First-principles data

dissociation of adsorbed CH<sub>3</sub>NCH<sub>2</sub> into adsorbed CH<sub>3</sub>NCH and H on Mo(321)
functional: r²SCAN+rVV10//rev-vdW-DF2
remark: the same calculation in rev-vdW-DF2 missed its lab check
transition-state energy relative to the adsorbed reactant: 0.52 eV
E<sub>TS</sub> relative to the gas-phase reactant: -2.42 eV

scission of surface-bound CH<sub>2</sub>NH<sub>2</sub> into surface-bound CH<sub>2</sub> and NH<sub>2</sub> on Ru(0001)
functional: r²SCAN+rVV10//rev-vdW-DF2
remark: the same calculation in rev-vdW-DF2 missed its lab check
transition-state energy relative to the adsorbed reactant: 1.17 eV